## fluorite ZrO2
SevenNet-0 (machine-learned potential) results
lowest optical phonon at the zone centre (negative if imaginary): 189.2 cm⁻¹

## GeC3O8 (C2, #5), +3% biaxial strain parallel to (001)
r2SCAN results
volume: 9.2 Å³ per atom